crystal  space group  system  method  remark  result
Ta_Ir substitutional defect in amorphous Ir45Ta55  -  mean over sites  RPBE on r2SCAN geometries  the same calculation in r2SCAN missed its lab check; a learned potential made the glass; some hops end in hardly any well; only 1 site gave a value; sites were chosen for an easy hop of the host's atom  difference in vacancy-mediated diffusion activation energy from Ir self-diffusion, taken as barrier difference less vacancy binding energy -0.33 eV
rutile (titanium(IV) oxide)  -  Re atom occupying a Ti lattice site, net spin 0 μB at charge +3 and 1 μB at charge +2  r2SCAN  depends on the cell's size; from an extrapolated curve; such barriers missed their lab check, and real ones can be far lower  classical electron capture barrier at charge +3 from the configuration coordinate diagram 0.00 eV; Marcus electron-capture barrier, q = +3 0.00 eV
an O vacancy with added F near the interface of orthorhombic Hf0.5Zr0.5O2(100) on amorphous SiO2  -  1.8 Å into the orthorhombic Hf0.5Zr0.5O2 from interface 1  HSE06  one site in one model; the defect moves or rebonds away from this site; not checked against measurements  binding energy (positive if bound) relative to a free F atom (Fermi level at the VBM of orthorhombic Hf0.5Zr0.5O2) 0.99 eV; binding energy (positive if bound) relative to a free F atom (Fermi level at mid-gap of orthorhombic Hf0.5Zr0.5O2) 3.77 eV
aminated monoclinic HfO2(001) with 3.8 bridging NH2 and 3.8 bridging OH per square nanometre  -  band of the scissor of NH2 bonded to two Hf (3 modes per cell) at the reacting site before the step N-H* + HfCl4 → N-HfCl3* + HCl, 1.1 nm² cell  PBEsol  not checked against measurements  IR intensity per cell from the dynamic dipole normal to the surface 67 km/mol
Re adsorbed on free-standing single-layer 2H-MoS2  -  -  r2SCAN+rVV10  the same atoms are lower as another defect; not checked against measurements  E_f (q = 0) vs. hcp Re 5.85 eV
tetragonal ditungsten nitride  No. 141  Fe diffusing interstitially  optB86b-vdW on r2SCAN geometries  not checked against measurements; the host's order may not be its lowest; a lower, disordered structure isn't counted  barrier to long-range 3D migration 1.64 eV; dissolution energy of Fe at the rate-limiting saddle point (reference: bulk iron) 5.28 eV
gas-phase protolysis Ni(dmap)2 + CH3OH → Ni(CH3O)(dmap) + Hdmap  -  Hdmap: 1-dimethylamino-2-propanol, dmap: 1-dimethylamino-2-propoxide  PW6B95-D3(BJ)//ωB97X-D3(BJ) (ωB97X-V for some structures)  the same calculation in ωB97M-V missed its lab check on activation energies; the saddle lies below the separated products; spin-contaminated  enthalpy of the singlet transition state relative to the separated reactants at 298 K 13.8 kJ/mol
Pca2₁ Hf0.5Zr0.5O2 with 3.12% Sr on cation sites, compensated by vacancies on 1.56% of O sites  -  (001) film at -2% biaxial strain, one quasi-random Zr16Hf15SrO63 cell, uniform polarization reversal with oxygen crossing the cation planes, through Pbcm  r2SCAN  not checked against measurements  polarisation switching barrier 139.2 meV per formula unit; ΔE(reversed − initial), same dopant site occupancy 0.7 meV per formula unit; P_sp (half the switching charge along c) 64.6 μC/cm2
wurtzite Zn0.67Mg0.33O with Ce on 2.08% of the cation sites and compensating vacancies on 2.08% of the cation sites  -  stress-free, one quasi-random Zn30Mg16CeO48 cell, lowest unconstrained path found for polarization reversal in 48 formula units  r2SCAN+rVV10  -  transition-state volume per cation 22.76 Å3; c/a (TS) 1.324; theoretical band gap (at the transition state) 1.3 eV
non-crystalline SiO2 with 4.1 surface OH per nm²  -  reaction O-H* + O-Sb(NMe2)2* → (O)2Sb(NMe2)* + HNMe2 (later ligand exchange; following O-H* + Sb(NMe2)3 → O-Sb(NMe2)2* + HNMe2; the grafted Sb is bonded to one O of the surface), 1.45 nm² cell  transition-state theory on rev-vdW-DF2//r2SCAN+rVV10  r2SCAN+rVV10 missed its lab check on barriers; may be largely strain; one patch of a glass that a learned potential made; the products lie above the transition state  log10 of the rate coefficient for crossing the barrier, in s⁻¹, at 100 °C 10.7; log10 of the rate coefficient for crossing the barrier, in s⁻¹, at 200 °C 11.0; log10 of the rate coefficient for crossing the barrier, in s⁻¹, at 300 °C 11.2; log10 of the rate coefficient for crossing the barrier, in s⁻¹, at 400 °C 11.4
F-substituted O dangling bond (one Al back bond) near the amorphous Al2O3/monolayer WSe2 interface  -  1.2 Å into the amorphous Al2O3 from interface 2  HISS  one site in one model; the defect moves or rebonds away from this site; includes a wider rearrangement of the stack; not checked against measurements  passivation reaction energy (negative if exothermic) exchanging atoms with F2 molecules and O2 molecules (Fermi level at mid-gap of monolayer WSe2) -1.38 eV
corundum (aluminum(III) oxide)  -  La atom occupying an Al lattice site adjacent to a F atom occupying an O lattice site, charge -1, atom: O with 3 Al at 1.83 to 1.86 Å, 1 F at 2.22 Å and 1 La at 2.59 Å, 2.2 Å from the defect  PBEsol ΔSCF on r2SCAN geometries  such values missed their lab check  O 1s core-level shift relative to the perfect crystal -1.26 eV